Simulation summary

W_2 adsorbed on pristine rutile TiO2(110), most stable of the structures adsorbed flat; r2SCAN+rVV10 (remark: depends on the slab's thickness); r_min(W-W) within the cluster: 2.46 Å; d_min to surface O: 1.97 Å; Σq_Bader over the cluster atoms: 1.50 e; net spin magnetization of the cluster by Hirshfeld partitioning: 0.0 μB; binding energy of the cluster to the surface, relative to the free cluster in the same frozen geometry (positive if bound): 6.48 eV